formula  space group  case  method  result
KAgInCl₆ (100)  C2, no. 5  6.9 Å film  r2SCAN meta-GGA  electronic DOS in a window of about ±0.2 eV centered on the Fermi energy 0.608 states/eV per atom
NaAgZnCdIn₂S₆  Pm, no. 6  -  PET-MAD-S 1.6 (machine-learned potential)  shear modulus (VRH average) 13.90 GPa; isotropic Young's modulus in the Voigt–Reuss–Hill (VRH) scheme 38.24 GPa; highest Gamma-point phonon wavenumber of the calculated cell 360.5 cm^-1; mixing energy relative to NaAgCd₂In₂S₆ and NaAgZn₂In₂S₆ in the Pm structure 1.611 meV atom⁻¹; Voigt-Reuss-Hill Poisson ratio ν_VRH 0.376; polycrystalline longitudinal sound velocity 4.110 km/s